| Formula | Space group | System | Method | Result | experiment |
|---|---|---|---|---|---|
| Fe5Co3P4 | Pm | - | r2SCAN | density 7.38 g/cm3; decomposition energy (negative if stable) 3 meV/atom; cohesive energy per atom 4.66 eV atom⁻¹; DOS(E$_F$) 0.29 per eV per atom | - |
| lanthanum molybdenum oxide (LaMoO$_3$) | #62 | transition: Néel | r²SCAN+U fit to orders, Monte Carlo | Néel temperature T$_N$ from a fit to the energies of magnetic orderings 258 K | - |
| lead iron niobium oxide (Pb$_2$FeNbO$_6$) | #38 | - | r²SCAN+U | site magnetic moment (max.) 3.90 μ_B; saturation magnetisation μ_0M_s 0.00 T; energy advantage of parallel spin alignment over the best alternative arrangement -166 meV per magnetic atom | PbFe0.5Nb0.5O3 (alloy, rhombohedral perovskite, R3): ordered moment = 0.8 μB (polycrystal, for Fe, 77 K, neutron diffraction) |
| lithium aluminum vanadium oxide (LiAlVO$_3$) | #12 | - | r2SCAN | ΔE$_f$ -2.7 eV atom⁻¹ | - |